DFT results

- β-Ga$_{2}$O$_{3}$ in No. 12, (v$_\text{Ga}$–F$_\text{O}$) defect complex, Ga site with 4 O neighbours at a mean 1.84 Å and O site with 3 Ga neighbours at a mean 1.91 Å, magnetic moment 3 μ_B at q = +1 and 2 μ_B at q = 0, metastable configuration at q = +1: HISS (remark: such values missed their lab check) PL band width W(0 K) for electron capture by the +1 state 0.54 eV
- alpha-quartz SiO$_{2}$, (Hf$_\text{Si}$–F$_\text{O}$) defect complex, charge 0, spin 1/2, about C1 symmetry, nucleus: F with 1 Hf at 1.99 Å and 1 Si at 2.18 Å, part of the defect, 2.18 Å from the atom with the most spin: r2SCAN on HSE06 geometries (remark: this charge is never the stable one) spin-up minus spin-down electron count in the atom's Voronoi cell 0.130 electrons
- amorphous Ga-Zn oxide (Ga:Zn = 2:1), O atom (bonded to 2 Ga and 1 Zn; 3.46 Å from the defect) at an O vacancy with one H 3.4 Å away (charge +1; as H on metal; the missing O was bonded to 2 Ga and 1 Zn; the metals nearest to the vacant site are Ga at 1.7 Å, Ga at 2.0 Å, Zn at 2.1 Å, Ga at 3.3 Å and Zn at 3.4 Å): r²SCAN (remark: such values missed their lab check; a learned potential made the glass) ¹⁷O quadrupole coupling C_Q (eQV_zz/h) 5.53 MHz, quadrupole asymmetry parameter η 0.48
- amorphous In-Ga-O with In:Ga = 3:1, Ga atom (bonded to 4 O at 1.79 to 1.89 Å), quenched structure 5, no defects: LAK on r2SCAN geometries (remark: such values missed their lab check; a learned potential made the glass) C_Q (e²qQ/h) of ⁷¹Ga -14.6 MHz
- SiH(OH)$_{2}$-GeH$_{3}$ + H$_{2}$SO$_{5}$ reaction in water (Si–Ge bond oxidation, cluster model of SiGe), multi-step oxidation pathway, 3 extra explicit waters, 1 mol L⁻¹ pre-associated etchant: ωB97M-V/SMD//B3LYP-D4 (remark: this method missed its lab check; ωB97M-V's barriers for Ge and SiGe are far above those from measured etch rates) ΔG‡(25 °C, largest rise from reactants or any earlier minimum) 79.7 kJ/mol, log₁₀(k$_{TST}$/s⁻¹) per bond (25 °C, [preassociated etchant] = 1 M) -1.2
- alpha-Al2O3 in R-3c, Hf on Al's site next to interstitial H, net spin 0 μB at charge 0 and 1 μB at charge -1: DD-r2SCAN + one-dimensional multiphonon theory with HSE06 coupling (remark: from an extrapolated curve; such values missed their lab check badly, and real capture can be far faster) direct nonradiative multiphonon electron capture cross section at T = 300 K, initial charge state 0 3.2e-16 cm²
- monoclinic ZrO$_{2}$, Cr$_\text{Zr}$, charge -2, spin 2, about C1 symmetry, nucleus: O with 3 Zr at 2.06 to 2.18 Å, 2.8 Å from the atom with the most spin: PBEsol on HSE06 geometries ¹⁷O A$_{iso}$ -4.20 MHz, electron–nuclear dipolar coupling constant T for ¹⁷O (A∥ = A$_{iso}$ + 2T) -0.85 MHz, oxygen-17 quadrupole coupling constant (QCC) 0.61 MHz, spin-up minus spin-down electron count in the atom's Voronoi cell 0.028 electrons
- clean Ru(0001), band of the rock of CH3 bonded to C (mixed with the wag of CH2 bonded to C and Zn; the 2nd highest in wavenumber of 4 such; one mode per cell) at the reacting site after the step ZnEt2 → ZnEt* + Et*, A$_{cell}$ = 1.0 nm²: PBEsol (remark: such values missed their lab check in r2SCAN+rVV10; the product may have lower forms) harmonic vibrational frequency 1098 cm⁻¹